We ran r2SCAN on Pb substituting for Al (site 1 of 3) in WAl5 in P6322 (1 in 40) and found that its substitution energy is 2.81 eV. When Pd substituting for Ti in TiS2 in I41/amd (1 in 8) is calculated with LDA (remark: doubtful: it includes the strain energy of another functional's geometry), the substitution energy is 3.81 eV. We ran AM05 on Sc substituting for Ba in tetragonal BaTiO3 in P4mm (1 in 8) (remark: doubtful: it includes the strain energy of another functional's geometry) and found that its substitution energy is 0.54 eV. We ran HSE06 on As incorporated on the Ag sublattice (As_Ag) in AgAlS2 in P3m1 (1/9 substitution) (remark: doubtful: it includes the strain energy of another functional's geometry) and found that its substitution energy is 1.92 eV. We ran r2SCAN+SOC on Zn substituting for Hg in AgHg2AlSe4 in I-42m (1 in 8) (remark: doubtful: it includes the strain energy of another functional's geometry) and found that its substitution energy is -1.08 eV. When Ni substituting for Si in ScZr4TiSi4 in P4/m (1 in 16) is calculated with r2SCAN, the substitution energy is 1.61 eV. We ran r2SCAN on C incorporated on the N sublattice (C_N) (next to 3 Mg, 1 Ti and 2 Zr) in Mg2N4TiZr in P2/m (1/16 substitution) and found that its substitution energy is 4.03 eV. When As incorporated on the Bi sublattice (As_Bi) in BiInMg2 in P4/mmm (1/8 substitution) is calculated with WC (remark: doubtful: it includes the strain energy of another functional's geometry), the substitution energy is -0.16 eV. We ran optPBE-vdW on Bi incorporated on the Pb sublattice (Bi_Pb) in zero-dimensional perovskite Br6Cs4Pb in R-3c (1/4 substitution) (remark: doubtful: it includes the strain energy of another functional's geometry) and found that its substitution energy is 2.28 eV. When Li substituting for Fe in MnFe2Si in Fm-3m (1 in 16) is calculated with PBEsol, the substitution energy is 0.71 eV. When S substituting for O (next to 3 Lu) in Y2LuScO6 in P-6m2 (1 in 18) is calculated with PBEsol, the substitution energy is 4.50 eV. When Si incorporated on the Al sublattice (Si_Al) (6-fold site) in Al7Ba3Mg2 in R-3m (1/28 substitution) is calculated with PBEsol (remark: doubtful), the substitution energy is -0.11 eV. When Se incorporated on the C sublattice (Se_C) (site 4 of 5) in C5Nb4W2 in C2 (1/15 substitution) is calculated with PBEsol, the substitution energy is 3.14 eV. When Sn substituting for Mg in chalcopyrite MgSiP2 in I-42d (1 in 10) is calculated with LDA (remark: doubtful: it includes the strain energy of another functional's geometry), the substitution energy is 2.57 eV. When Ag substituting for Rh (site 1 of 3) in La2Rh4Ge3Si in P-4m2 (1 in 16) is calculated with HSE06, the substitution energy is 2.15 eV. We ran HSE06 on P substituting for C in Ta3Al2C in P4132 (1 in 4) (remark: doubtful: it includes the strain energy of another functional's geometry) and found that its substitution energy is 0.80 eV. We ran r2SCAN on Ga substituting for Al in Y3AlC3 in Pmma (1 in 4) and found that its substitution energy is -0.14 eV. When Zn incorporated on the Ga sublattice (Zn_Ga) in Cu9Ga2Sc in C2/m (1/6 substitution) is calculated with PET-OMat-S (machine-learned potential), the substitution energy is 0.16 eV. We ran HSE06 on Bi substituting for Ti in Ti2GaN in P63/mmc (1 in 16) and found that its substitution energy is 5.82 eV. When Pt incorporated on the Zn sublattice (Pt_Zn) in TeZn (1/16 substitution) is calculated with PBEsol (remark: doubtful), the substitution energy is 1.85 eV. We ran PBEsol on Co incorporated on the Cu sublattice (Co_Cu) in Ag2CuTe4V in P-42m (1/4 substitution) and found that its substitution energy is 0.48 eV. When Bi incorporated on the As sublattice (Bi_As) (next to 4 Y and 2 Zr) in As4Y3Zr in Cmmm (1/16 substitution) is calculated with PBEsol, the substitution energy is 1.74 eV. We ran BEEF-vdW on In substituting for Cd in CdZn3SeTe3 in R3m (1 in 4) and found that its substitution energy is 0.86 eV. We ran r2SCAN+SOC on Zr incorporated on the Y sublattice (Zr_Y) (14-fold site) in In2PdY6 in P-62m (1/18 substitution) and found that its substitution energy is 0.44 eV.